{"formula": "Pb3 S2 Se1", "sg": "I4/mmm", "case": "+1.6% (001) biaxial strain", "xc": "WC", "mean electron effective mass [electron masses]": 0.14}
{"formula": "K1 La1 O6 Zr2", "sg": "I-42m", "xc": "PBEsol", "mean electron effective mass [electron masses]": 3.28}
{"formula": "ordered Cd0.5Hg0.5BeS2", "sg": "P3m1", "xc": "r²SCAN", "elastic constant C13 [GPa]": 46.77, "elastic constant C33 [GPa]": 182.0, "elastic constant C44 [GPa]": 25.15, "Poisson's ratio (Hill average)": 0.319, "longitudinal speed of sound in a polycrystal [km/s]": 4.702, "transverse speed of sound in a polycrystal [km/s]": 2.424}
{"formula": "Ge2 Se3 Sn1", "sg": "I4/mmm", "xc": "PBEsol", "lowest optical phonon at the zone centre (negative if imaginary) [cm⁻¹]": -76.45}
{"formula": "SrCaFe2O6", "sg": "P4/mmm", "xc": "PBEsol", "net magnetic moment [μB per atom]": 0.70}
{"formula": "ordered CsCuCl1.5Br1.5", "sg": "Cm", "case": "uniaxial [010] strain of +1.6%", "xc": "LDA", "calculated band gap [eV]": 0.00}
{"formula": "Ag1 In1 O1 Te1", "sg": "P3m1", "xc": "PBEsol", "volume [Å³ per atom]": 22.1}
{"formula": "InI (indium(I) iodide)", "sg": "Cmcm", "xc": "rev-vdW-DF2", "shear modulus (Hill average) [GPa]": 9.05, "Young's modulus (Hill average) [GPa]": 22.89, "Poisson's ratio (Hill average)": 0.265}